First-principles data

r2SCAN gives monoclinic AuCd2InSe4 (Cm) (remark: without LO-TO splitting) a top zone-centre optical mode of 214 cm^-1.
r2SCAN gives cubic PdGa2 (Fm-3m) (remark: without LO-TO splitting) a top zone-centre optical mode of 178 cm^-1.
PBEsol predicts that orthorhombic Rh2Pt (Immm) (remark: without LO-TO splitting) has a top zone-centre optical mode of 199 cm^-1.
PET-OMat-S (machine-learned potential) gives rhombohedral AuSiAs (R3m) (remark: without LO-TO splitting) a top zone-centre optical mode of 464 cm^-1.